Simulation summary

| Crystal | System | Method | Remark | Result |
|---|---|---|---|---|
| surface reaction CH3NCH_ads → CH3N_ads + CH_ads at the Co/Si-terminated (110) surface of CoSi2 | - | harmonic transition-state theory on RPBE//rev-vdW-DF2 | - | log10 of the forward rate constant in s⁻¹ (200 °C) 0.9; log10 of the forward rate constant in s⁻¹ (300 °C) 2.9; log10 of the forward rate constant in s⁻¹ (400 °C) 4.3; log10 of the backward rate constant in s⁻¹ (300 °C, per site at unit coverages) -1.7 |
| bond scission in HCOOH* to give HCO* and OH* on Mo(321) with a pre-existing CH2CHCH2 adlayer of density 2.7 nm⁻² | 1.11 nm² surface supercell | harmonic transition-state theory on RPBE//rev-vdW-DF2 | - | log10 of the forward rate constant in s⁻¹ (200 °C) 9.5; log10 of the forward rate constant in s⁻¹ (300 °C) 10.1; log10 of the forward rate constant in s⁻¹ (400 °C) 10.6; log10 of the backward rate constant in s⁻¹ (300 °C, per site at unit coverages) -1.2 |
| elementary step cyclo[CCHCH2CHCCHCH2CH]* → cyclo[CCCH2CHCCHCH2CH]* + H* on the Pt(111) surface | - | harmonic transition-state theory on RPBE//rev-vdW-DF2 | - | log10 of the forward rate constant in s⁻¹ (200 °C) 2.4; log10 of the forward rate constant in s⁻¹ (300 °C) 4.3; log10 of the forward rate constant in s⁻¹ (400 °C) 5.7; log10 of the backward rate constant in s⁻¹ (300 °C, per site at unit coverages) 5.7 |
| reaction CH* → C* + H* on Si-terminated tetragonal WSi2(112) precovered with 4.8 Cl per nm² | 1.24 nm² surface supercell | harmonic transition-state theory on r²SCAN+rVV10//rev-vdW-DF2 | the same calculation in rev-vdW-DF2 missed its lab check on clean surfaces' barriers; the surface itself rearranges | log10 of the forward rate constant in s⁻¹ (200 °C) -6.0; log10 of the forward rate constant in s⁻¹ (300 °C) -2.6; log10 of the forward rate constant in s⁻¹ (400 °C) -0.2; log10 of the backward rate constant in s⁻¹ (300 °C, per site at unit coverages) 7.5 |
| elementary step RuO3(OH)* + H* → RuO3* + H2O* on Al/Ru-terminated RuAl(110) | - | harmonic transition-state theory on rev-vdW-DF2 | this method missed its lab check on barriers; the saddle is only one stage's, and another may be higher; DFT didn't follow the whole path | log10 of the forward rate constant in s⁻¹ (200 °C, per site at unit coverages) -1.7; log10 of the forward rate constant in s⁻¹ (300 °C, per site at unit coverages) 0.8; log10 of the forward rate constant in s⁻¹ (400 °C, per site at unit coverages) 2.5; log10 of the backward rate constant in s⁻¹ (300 °C, per site at unit coverages) 6.7 |
| surface reaction Rh(hfac)(CO)2(ads) → Rh(CO)2(ads) + hfac(ads) on Rh(100) | hfac: hexafluoroacetylacetonate | harmonic transition-state theory on rev-vdW-DF2 | this method missed its lab check on barriers; the saddle has no imaginary mode on a rigid slab; the barrier may be too low, as DFT didn't follow the whole path | log10 of the forward rate constant in s⁻¹ (200 °C) 3.9; log10 of the forward rate constant in s⁻¹ (300 °C) 5.5; log10 of the forward rate constant in s⁻¹ (400 °C) 6.7; log10 of the backward rate constant in s⁻¹ (300 °C, per site at unit coverages) 5.5; log10 of the reaction probability per collision from the gas (300 °C) 0.0 |
| F elimination from adsorbed SiF2CH3 to adsorbed SiFCH3 on Si-terminated ZrSi2(021) (lattice axes c < a < b) | - | harmonic transition-state theory on r²SCAN+rVV10//rev-vdW-DF2 | the same calculation in rev-vdW-DF2 missed its lab check on barriers | log10 of the forward rate constant in s⁻¹ (200 °C) -0.1; log10 of the forward rate constant in s⁻¹ (300 °C) 2.0; log10 of the forward rate constant in s⁻¹ (400 °C) 3.6; log10 of the backward rate constant in s⁻¹ (300 °C, per site at unit coverages) 2.4 |
| reaction Sc(N(CH3)2)3* → Sc(CH3NCH2)(N(CH3)2)2* + H* on Al/Sc-terminated Al3Sc(111) precovered with 5.4 C2H5 per nm² | 2.03 nm² surface supercell | harmonic transition-state theory on optB88-vdW//rev-vdW-DF2 | the same calculation in rev-vdW-DF2 missed its lab check on clean surfaces' barriers; the barrier may be too high, as the path starts above the reactants' lowest state; may be too fast, as any rise to the separated fragments isn't counted | log10 of the forward rate constant in s⁻¹ (200 °C) 0.6; log10 of the forward rate constant in s⁻¹ (300 °C) 2.6; log10 of the forward rate constant in s⁻¹ (400 °C) 4.1; log10 of the reaction probability per collision from the gas (300 °C, if the layer doesn't block it) -4.8 |
| reaction Ru(cod)(CO)3* → Ru(cyclo[CCH2CH2CHCHCH2CH2CH])(CO)3* + H* on Ru(0001) precovered with 7.5 CO per nm² | 1.59 nm² cell, cod: 1,5-cyclooctadiene | harmonic transition-state theory on RPBE//rev-vdW-DF2 | a ligand is bound by another atom than usual; may be too fast, as any rise to the separated fragments isn't counted; the reactant is unbound in this method, so this means little | log10 of the forward rate constant in s⁻¹ (200 °C) 4.0; log10 of the forward rate constant in s⁻¹ (300 °C) 5.5; log10 of the forward rate constant in s⁻¹ (400 °C) 6.5 |
| reaction SiH3N(CH3)2* → SiH2N(CH3)2* + H* on Si-terminated PtSi(011) (axes b < a < c) precovered with 3.8 N(CH3)2 per nm² | 1.58 nm² surface supercell | harmonic transition-state theory on rev-vdW-DF2 | this method missed its lab check on clean surfaces' barriers; may be too fast, as any rise to the separated fragments isn't counted | log10 of the forward rate constant in s⁻¹ (200 °C) 10.2; log10 of the forward rate constant in s⁻¹ (300 °C) 10.6; log10 of the forward rate constant in s⁻¹ (400 °C) 10.9 |
| the reaction SiH2I2* → SiHI2* + H* on Si-terminated TaSi2(10-12) precovered with 7.9 CH3 per nm² | 1.53 nm² cell | harmonic transition-state theory on optB88-vdW//rev-vdW-DF2 | the same calculation in rev-vdW-DF2 missed its lab check on clean surfaces' barriers; the surface itself rearranges; an adsorbed state may be short-lived; it may split as it lands; the layer has a lower arrangement that the search missed; the saddle is mainly another motion than the bond's breaking | log10 of the forward rate constant in s⁻¹ (200 °C) 5.5; log10 of the forward rate constant in s⁻¹ (300 °C) 6.8; log10 of the forward rate constant in s⁻¹ (400 °C) 7.6 |
| reaction HfH(cyclo[CCHCHCHCH])(Cp)* → Hf(cyclo[CCHCHCHCH])(Cp)* + H* on Hf/N-terminated HfN(100) | - | harmonic transition-state theory on r²SCAN+rVV10//rev-vdW-DF2 | the same calculation in rev-vdW-DF2 missed its lab check on barriers | log10 of the forward rate constant in s⁻¹ (200 °C) 1.0; log10 of the forward rate constant in s⁻¹ (300 °C) 3.2; log10 of the forward rate constant in s⁻¹ (400 °C) 4.7; log10 of the backward rate constant in s⁻¹ (300 °C, per site at unit coverages) 6.9 |
| splitting of adsorbed SiHI3 into adsorbed SiI3 and one hydrogen adatom on the silicon-terminated (210) face of HfSi (axis lengths b < c < a) | - | harmonic transition-state theory on r²SCAN+rVV10//rev-vdW-DF2 | the same calculation in rev-vdW-DF2 missed its lab check on barriers; an adsorbate has partly split; it probably has a faster way to split; only an estimate, as no saddle converged; further bonds break past the saddle | log10 of the forward rate constant in s⁻¹ (200 °C) 3.0; log10 of the forward rate constant in s⁻¹ (300 °C) 4.8; log10 of the forward rate constant in s⁻¹ (400 °C) 6.0; log10 of the backward rate constant in s⁻¹ (300 °C, per site at unit coverages) 1.6 |
| the reaction CF3CCHC(CF3)O* → CF3CCHC(CF2)O* + F* on Al/Cu-terminated θ-CuAl2(101) | - | harmonic transition-state theory on r²SCAN+rVV10//rev-vdW-DF2 | the same calculation in rev-vdW-DF2 missed its lab check on barriers | log10 of the forward rate constant in s⁻¹ (200 °C) 11.0; log10 of the forward rate constant in s⁻¹ (300 °C) 11.3; log10 of the forward rate constant in s⁻¹ (400 °C) 11.5; log10 of the backward rate constant in s⁻¹ (300 °C, per site at unit coverages) -2.9 |
| AlH3I* → AlH2I* + H* on the Al-terminated D0₂₃ ZrAl3(110) surface | - | harmonic transition-state theory on RPBE//rev-vdW-DF2 | - | log10 of the forward rate constant in s⁻¹ (200 °C) 12.4; log10 of the forward rate constant in s⁻¹ (300 °C) 12.6; log10 of the forward rate constant in s⁻¹ (400 °C) 12.7; log10 of the backward rate constant in s⁻¹ (300 °C, per site at unit coverages) 10.2 |
| the reaction CH2C(C)CH2* → CH2CC* + CH2* on Al-terminated NiAl(100) | - | harmonic transition-state theory on rev-vdW-DF2 | this method missed its lab check on barriers | log10 of the forward rate constant in s⁻¹ (200 °C) -5.3; log10 of the forward rate constant in s⁻¹ (300 °C) -1.9; log10 of the forward rate constant in s⁻¹ (400 °C) 0.4; log10 of the backward rate constant in s⁻¹ (300 °C, per site at unit coverages) -1.5 |
| fluorine loss from adsorbed SiF3CH3 (SiF3CH3* → SiF2CH3* + F*) on the Mo/Si-terminated (110) slab of tetragonal MoSi2 | - | harmonic transition-state theory on r²SCAN+rVV10//rev-vdW-DF2 | the same calculation in rev-vdW-DF2 missed its lab check on barriers; DFT didn't follow the whole path | log10 of the forward rate constant in s⁻¹ (200 °C) 5.2; log10 of the forward rate constant in s⁻¹ (300 °C) 6.4; log10 of the forward rate constant in s⁻¹ (400 °C) 7.3; log10 of the backward rate constant in s⁻¹ (300 °C, per site at unit coverages) 7.3; log10 of the reaction probability per collision from the gas (300 °C) -5.3 |
| reaction Ni(iPr-amd)* + H* → Ni* + HiPr-amd* on Al-terminated Ni2Al3(10-11) | HiPr-amd: N,N'-diisopropylacetamidine, iPr-amd: N,N'-diisopropylacetamidinate | harmonic transition-state theory on optB88-vdW//rev-vdW-DF2 | the same calculation in rev-vdW-DF2 missed its lab check on barriers | log10 of the forward rate constant in s⁻¹ (200 °C, per site at unit coverages) -6.1; log10 of the forward rate constant in s⁻¹ (300 °C, per site at unit coverages) -2.8; log10 of the forward rate constant in s⁻¹ (400 °C, per site at unit coverages) -0.4; log10 of the backward rate constant in s⁻¹ (300 °C, per site at unit coverages) 4.0 |
| Al(C2H5)3* ⟶ Al(C2H5)2* + C2H5* on Al/Ir-terminated IrAl(110) with an F areal density of 9.8 atoms per nm² | 1.02 nm² surface supercell | harmonic transition-state theory on r²SCAN+rVV10//rev-vdW-DF2 | the same calculation in rev-vdW-DF2 missed its lab check on clean surfaces' barriers; the surface itself rearranges; an adsorbed state may be short-lived; it may split as it lands; the layer has a lower arrangement that the search missed; the saddle has no imaginary mode on a rigid slab; the search may have missed a lower arrangement of the layer; may include a further rebuilding of the surface; may be too fast, as any rise to the separated fragments isn't counted | log10 of the forward rate constant in s⁻¹ (200 °C) 12.4; log10 of the forward rate constant in s⁻¹ (300 °C) 12.4; log10 of the forward rate constant in s⁻¹ (400 °C) 12.5 |
| IrF5(a) → IrF4(a) + F(a) on the Ir(100) facet | - | harmonic transition-state theory on RPBE//rev-vdW-DF2 | - | log10 of the forward rate constant in s⁻¹ (200 °C) 9.1; log10 of the forward rate constant in s⁻¹ (300 °C) 9.8; log10 of the forward rate constant in s⁻¹ (400 °C) 10.3; log10 of the backward rate constant in s⁻¹ (300 °C, per site at unit coverages) 7.0 |
| I elimination from adsorbed cyclo[CH(SiI)CHCHCHCH] to adsorbed cyclo[CH(Si)CHCHCHCH] plus adsorbed I on the Si-terminated Mo5Si3(110) surface | - | harmonic transition-state theory on r²SCAN+rVV10//rev-vdW-DF2 | the same calculation in rev-vdW-DF2 missed its lab check on barriers; a bond is so stretched that an adsorbate may be little more than its pieces; the barrier may be far too high, as the path may not begin at the reactant's lowest pose | log10 of the forward rate constant in s⁻¹ (200 °C) 4.5; log10 of the forward rate constant in s⁻¹ (300 °C) 6.0; log10 of the forward rate constant in s⁻¹ (400 °C) 7.0 |
| Ni(CH2CHCH2)2(a) → Ni(CH2CHCH2)(CH2CHCH)(a) + H(a) on Si-terminated NiSi2(111) predosed to a coverage of 15.6 Ni atoms/nm² | 1.15 nm² surface supercell | harmonic transition-state theory on rev-vdW-DF2 | this method missed its lab check on clean surfaces' barriers; an adsorbed state may be short-lived; the barrier may be too low, as DFT didn't follow the whole path; may be too fast, as any rise to the separated fragments isn't counted | log10 of the forward rate constant in s⁻¹ (200 °C) 8.6; log10 of the forward rate constant in s⁻¹ (300 °C) 9.3; log10 of the forward rate constant in s⁻¹ (400 °C) 9.9 |
| cleavage of SiHCl3* into SiCl3* and H* on the (111) face of Ni/Si-terminated NiSi predosed with 1.9 Me-amd per square nanometre | 1.54 nm² cell, Me-amd: N,N'-dimethylacetamidinate | harmonic transition-state theory on optB88-vdW//rev-vdW-DF2 | the same calculation in rev-vdW-DF2 missed its lab check on clean surfaces' barriers; the layer rearranges into a higher form than its reference, and a lower one may exist; the search may have missed a lower arrangement of the layer; may be too fast, as any rise to the separated fragments isn't counted | log10 of the forward rate constant in s⁻¹ (200 °C) 6.0; log10 of the forward rate constant in s⁻¹ (300 °C) 7.1; log10 of the forward rate constant in s⁻¹ (400 °C) 7.8 |
| reaction TaCp2(NH)* + H* → TaCp(NH)* + CpH* on N-terminated ε-TaN(10-11) | - | harmonic transition-state theory on RPBE//rev-vdW-DF2 | the barrier may be far too high, as the path may not begin at the reactant's lowest pose; the path's real top is probably higher; only an estimate, as no saddle converged | log10 of the forward rate constant in s⁻¹ (200 °C, per site at unit coverages) -0.2; log10 of the forward rate constant in s⁻¹ (300 °C, per site at unit coverages) 2.7; log10 of the forward rate constant in s⁻¹ (400 °C, per site at unit coverages) 4.8; log10 of the backward rate constant in s⁻¹ (300 °C, per site at unit coverages) -0.5 |